Ti6Ga2O (Fm-3m) by r²SCAN => atomic volume 14.7 Å³/atom